Computed values

We ran HSE06 on r²SCAN geometries on a Ga atom (neighbours O at 1.85, 1.89, 1.92 and 2.24 Å; H at 1.65 Å; nearest metal Ga at 2.88 Å; 1.65 Å from the defect) at an O vacancy holding one H (charge 0; as H on metal; the missing O was bonded to 3 Ga; nearest metals Ga at 1.7 Å, Ga at 1.7 Å, Ga at 2.0 Å, Ga at 3.3 Å and Zn at 3.4 Å) in a-GaZnO (Ga:Zn = 2:1) (remark: a learned potential made the glass; this form is never the stable one in HSE06) and found that its l = 0 component of the spin population in the atom's PAW augmentation sphere is 0.022 electrons, its n_p↑ − n_p↓ within the atomic PAW sphere is 0.026 electrons and its d-projected spin population within the atomic PAW sphere is 0.007 electrons.
When the etch step *InF + *O + HF(g) + H2O(g) → *InF-F + *O-H + H2O(g) (HF splitting its H-F bond over InF and O, with H2O as the proton's relay) on fluorinated (111) surface of bixbyite In2O3 bearing 3.4 bridging fluorine atoms per square nanometer (at a site with one In that starts bonded to O at 2.15, O at 2.16, O at 2.20, O at 2.25, O at 2.27 and F at 2.28 Å, 1.78 nm² cell) is calculated with HSE06-D3(BJ)//r²SCAN+rVV10 (remark: not checked against measurements; other bonds change too; the path is probably at a poor site; the product isn't quite the equation's), the ΔE (separated reactants → separated products) is -1.09 eV, the reaction energy from separated reactants to adsorbed products is -1.53 eV and the desorption energy of the gas-phase product is 0.45 eV.
When a single W adatom on Si(100)-(2×1), with one OH and one H on each dimer, and every OH on the same side of the row (including any reaction with the surface) is calculated with HSE06+D3(BJ)//r²SCAN+rVV10 (remark: the same calculation in r2SCAN+rVV10 missed its lab check; an atom lies within the surface; it reacts with the surface, and a lower structure may well be missing), the energy gain on adsorption of an isolated atom, E(slab) + E(free atom) − E(adatom/slab) is 4.18 eV.
We ran PBE0-D3(BJ)//ωB97X-D3(BJ) on gaseous Mg(NH2)(OtBu) (name: amido(tert-butoxo)magnesium) (remark: not checked against measurements) and found that its ionisation energy (vertical) is 8.35 eV, its adiabatic ionization energy (rearranged cation) is 8.36 eV, its electron affinity E(optimized neutral) − E(optimized anion) is 0.42 eV and its vertical detachment energy of the anion is 1.18 eV.
When the reaction SnCl4(g) + H* → SnCl3* + HCl(g) (exchange with a surface group; the two bonds swap partners) at a surface Ge atom on H-covered Ge(111) (1.25 nm² cell) is calculated with RPBE//r²SCAN+rVV10 (remark: not checked against measurements), the binding energy before reaction (negative if bound) is 0.22 eV, the ΔE_rxn from the separated reactants to the separated products is -0.02 eV, the reaction energy from separated reactants to adsorbed products, before desorption is 0.01 eV and the desorption energy of the gaseous product is -0.03 eV.
When the loss of one H atom from adsorbed CH2CO to the Mo(110) surface, leaving CHCO* and H* is calculated with r²SCAN+rVV10//rev-vdW-DF2 (remark: not checked against measurements), the reaction energy relative to isolated adsorbed species, without coadsorbate interactions is -0.65 eV.
When the reaction Hf* + 4 F* + 2 Zn(C2H5)2(g) → Hf vacancy + HfF2(C2H5)2(g) + 2 ZnF(C2H5)(g) at a top Hf atom (originally bonded to 5 F and 1 O) on amorphous HfO2 with 6.7 F per nm² (1.19 nm² cell) is calculated with RPBE//r²SCAN+rVV10 (remark: r2SCAN+rVV10 missed its lab check on which materials etch; one patch of a glass that a learned potential made; the surface is metastable, as it has a lower form), the ΔE_rxn per atom removed (overall reaction) is 3.78 eV.
When Fe on Al's site in α-Al2O3 in R-3c (charge +2, 3 unpaired electrons, no free-carrier scattering, 1e20 defects/cm³, 300 K, relaxation-time approximation) is calculated with r²SCAN + T-matrix and Boltzmann transport (remark: this method missed its lab check on dopants that give free carriers; the defect's scattering is probably a little low; leaves out scattering by the defect's spin or reorientation), the cut-off frequency below which phonon modes account for 50% of the lattice heat conduction is 4.4 THz and the phonon mean free path (MFP) at which cumulative κ reaches 50% of the total is 64 nm.
When an O atom (bonded to 4 Zn; 3.58 Å from the defect) at interstitial H (charge -1; as H on metal; nearest metals Zn at 1.7 Å, Zn at 1.7 Å, In at 2.6 Å, Zn at 2.8 Å and Zn at 3.0 Å) in amorphous In-Zn oxide (In:Zn = 1:3) is calculated with HSE06 on r²SCAN geometries (remark: such values missed their lab check; a learned potential made the glass; usually not the lowest form at this charge; includes a lasting rearrangement of the glass), the C_Q(¹⁷O) is 2.27 MHz.
We ran vdW-DF2 on benzotriazole adsorbed on W(110), with half a layer of O in threefold hollows (2×1) (molecular adsorbate, areal density 0.88 nm⁻²) (remark: not checked against measurements) and found that its energy of adsorption, negative when adsorption is favorable is -1.37 eV.
When perovskite CaTiO3 with 2 Sn for Ti in 8 formula units (one quasi-random cell, stress-free, space group P21, pseudocubic axes a ≤ b ≤ c) is calculated with r²SCAN+rVV10 (remark: this method missed its lab check), the soft-mode frequency along the a axis is 60 1/cm, the polar soft-mode frequency ω_SM along b is 50 1/cm, the soft-mode frequency along the c axis is 84 1/cm, the fraction of the a-axis ionic permittivity due to the soft mode is 0.12, the soft-mode fraction of the ionic dielectric constant along b is 0.95 and the relative contribution of the soft mode to the lattice dielectric constant along c is 0.84.
When the C5H8NO2⁻ anion in water (singlet; ligand, in any protonation state: L-prolinate) is calculated with ωB97M-V/SMD//B3LYP-D4 with no outer waters, the IAO partial charge of the most negatively charged donor atom is -0.79 e and the most positive IAO partial charge among the hydrogen atoms is 0.290 e.